First-principles data

Within DFT-r2SCAN, magnesium-site silver (AgMg) in tetragonal MgC₂ in P4₂/mnm (1-in-16 replacement) is found to have a substitution energy of 3.82 eV. Molybdenum-site ruthenium (RuMo) in monoclinic MoB in C2/c (1-in-14 replacement) was studied in r2SCAN+SOC, where its substitution energy equals 0.90 eV. Gallium-site germanium (GeGa) (site 2 of 8) in trigonal ordered GaSe₀.₆₂₅S₀.₃₇₅ in P3m1 (1-in-24 replacement) was studied in r2SCAN+rVV10 (remark: doubtful: it includes the strain energy of another functional's geometry), where its substitution energy equals 2.06 eV. Sn substituting for Mg in rock-salt MgSe in Fm-3m (1 in 27) was studied in DFT-r2SCAN, where its substitution energy equals 2.65 eV. Oxygen-site nitrogen (NO) in tetragonal MgCdZn₂O₄ in I4̄ (1-in-16 replacement) was studied in DFT (LDA) (remark: doubtful: it includes the strain energy of another functional's geometry), where its substitution energy equals 4.75 eV. Within DFT (LDA), zinc-site tin (SnZn) in trigonal Mg₃Y₃AgCuZn in P3 (1-in-6 replacement) (remark: doubtful: it includes the strain energy of another functional's geometry) is found to have a substitution energy of -1.19 eV. Within PET-OMat-S+D3(BJ) (machine-learned potential), calcium-site strontium (SrCa) in tetragonal ordered Ba₀.₅Ca₀.₅Te₂ in P4/nbm (1-in-8 replacement) is found to have a substitution energy of -0.16 eV. Zinc-site magnesium (MgZn) (4-fold site) in monoclinic LaZn₃In in C2/m (1-in-18 replacement) was studied in DFT-HSE06, where its substitution energy equals 0.15 eV. Tin-site antimony (SbSn) in monoclinic Sn₂Si₃C₂Ge₃ in C2 (1-in-6 replacement) was studied in DFT (LDA) (remark: doubtful: it includes the strain energy of another functional's geometry), where its substitution energy equals 0.50 eV. Germanium-site hydrogen (HGe) (site 3 of 3) in rhombohedral Sn₃Ge₃Si₈ in R3m (1-in-9 replacement) was studied in DFT-HSE06, where its substitution energy equals 2.35 eV. Indium-site lead (PbIn) (site 2 of 2) in monoclinic In₂Al₅As₅Sb₂ in Cm (1-in-6 replacement) was studied in DFT-r2SCAN (remark: doubtful), where its substitution energy equals 1.45 eV. Se substituting for P (9-fold site) in YbRh6P4 in P3 (1 in 12) was studied in DFT-PBEsol, where its substitution energy equals 2.28 eV.